Calculated properties

Q: What does DFT-HSE06 give for a neutral As-on-Al antisite defect (AsAl) (site 3 of 5) in ordered In₀.₁₂₅Al₀.₈₇₅As [#25] (32-atom supercell, referenced to the pure elements) (remark: doubtful: it includes the strain energy of another functional's geometry)?
A: The formation energy E_f is 2.70 eV.